DFT results

According to r2SCAN, CoPd7 (Fm-3m) has a field gradient Vzz (Co) of 0.00 ×10²¹ V/m².
According to r2SCAN, orthorhombic AuBaIn2Sn (Imm2, #44) has a field gradient Vzz (Ba) of 4.77 ×10²¹ V/m², a field gradient's asymmetry (Ba) of 0.04, a quadrupole coupling size (Ba) of 27.2 MHz, a highest NQR line (Ba) of 13.6 MHz, a field gradient Vzz (Sn) of -12.4 ×10²¹ V/m² and a field gradient's asymmetry (Sn) of 0.72.
According to r2SCAN, hexagonal ordered La2NBr0.5Cl0.5 (P-6m2, #187) has a field gradient Vzz (N) of 0.22 ×10²¹ V/m², a field gradient's asymmetry (N) of 0.00, a quadrupole coupling size (N) of 0.109 MHz, a highest NQR line (N) of 0.082 MHz, a field gradient Vzz (Br) of 9.05 ×10²¹ V/m² and a field gradient's asymmetry (Br) of 0.00.
At the r²SCAN+U+rVV10 level, monoclinic As4CoF18 (P21/c, #14) shows a field gradient Vzz (Co) of 9.03 ×10²¹ V/m², a field gradient's asymmetry (Co) of 0.11, a quadrupole coupling size (Co) of 91.7 MHz and a highest NQR line (Co) of 19.6 MHz.